First-principles data

crystal	symmetry	theory	result
monoclinic AlTiB2O6	P2/c	r²SCAN+U	share of the positive part of the expansion at 300 K that modes with a negative Grüneisen parameter cancel, by r2SCAN+U 0.00 %; mean linear thermal expansion at 300 K in the full quasi-harmonic approximation by r2SCAN+U 5.8 10⁻⁶/K
rhombohedral CrLi3F6	R3	r²SCAN+U	share of the positive part of the expansion at 300 K that modes with a negative Grüneisen parameter cancel, by r2SCAN+U 0.00 %